With HSE06 hybrid DFT, we obtain for Cs2Ca2H2Cl3F (space group Cmme) a computed band gap of 4.8 eV.
With TPSS, we obtain for Ti3Pd3GeSi2 (space group Imm2) a median energy of the optical transitions of 2.388 eV.
Calculations on Ta₂AlSe₂ (space group No. 166) with MACE-MPA-0 (machine-learned potential) (remark: doubtful: it includes the strain energy of another functional's geometry) yield a formation energy of -0.4 eV/atom.
Calculations on In₃Se₂S (space group No. 156) with r2SCAN+D3(BJ) yield a volume of 28 Å³/atom.
Calculations on Mn₃Fe₂Pd₂ (space group No. 160) (in the Mn₃Fe₂Co₂ lattice) with DFT (PBEsol) yield a computed band gap of 0.0 eV.
With r2SCAN meta-GGA, we obtain for double perovskite Ba₂MgWO₆ a median energy of the optical transitions of 8.999 eV.
With PET-MAD-S 1.6 (machine-learned potential), we obtain for PbLiSeF (space group No. 129) (remark: without LO-TO splitting) a highest zone-center phonon of 401 cm-1.
With HSE06 hybrid DFT, we obtain for Na₂Ga₂SeTe₃ (space group No. 42) a computed band gap of 1.1 eV.
Calculations on Ni₂CoAl₃ (space group No. 156) with DFT (PBEsol) yield a density of states within about 0.2 eV of the Fermi level of 0.728 states/eV per atom, a spin polarisation near the Fermi level of -39.04 %, a shear modulus (Hill average) of 67.63 GPa, a Young's modulus (Hill average) of 175.6 GPa, an elastic constant C11 of 227.5 GPa and an elastic constant C12 of 114.3 GPa.
With HSE06 hybrid DFT, we obtain for Rb₂Au₂SeS₅ (space group No. 5) (in the K₂Au₂SeS₅ lattice) a computed smallest direct gap of 2.908 eV.
With AM05, we obtain for Nb₂MoRu₄Ag (space group No. 123) (-3% (001) biaxial strain) (remark: doubtful) an energy relative to the unstrained cell of 7.140 meV/atom.
With EAM (force field), we obtain for AgCu7 (space group Fm-3m) a longitudinal speed of sound in a polycrystal of 3.942 km/s, a transverse speed of sound in a polycrystal of 1.519 km/s and an elastic Debye temperature of 220.0 K.
With DFT (PBEsol), we obtain for Pb₂MgSn₂Se₅ (space group No. 166) a volume of 26 Å³/atom.
Calculations on SrAg₂Ga₃ (space group No. 191) with PET-OMAD-S (machine-learned potential) yield a formation energy of -0.3 eV/atom.
Calculations on C₃H₉ClSi (space group No. 11) with TM (remark: doubtful) yield a hole mass (harmonic mean over directions) of 2.160 m_e.
Calculations on AlSn (space group No. 187) (in the InSn lattice) with r2SCAN meta-GGA yield a mean distance to the nearest neighbour of 2.964 Å and a mean distance from the Al site to its 12 nearest neighbours of 3.079 Å.